Computed values

Calculations on trigonal F18Ga3K4Li3Tl2(10-11) in P-3m1, No. 164 with r²SCAN yield a surface energy σ of 0.5 J/m^2.
With r²SCAN, we obtain for cubic AlBaO6PbTa(110) in F-43m, No. 216 (remark: may be polar) a surface energy σ of 3.0 J/m^2.
Calculations on orthorhombic Cu2SiSr(150) in Cmcm, No. 63 with r²SCAN yield a surface energy σ of 0.8 J/m^2.
Calculations on orthorhombic Co5Fe3(010) in Cmmm, No. 65 with r²SCAN yield a surface energy σ of 2.5 J/m^2.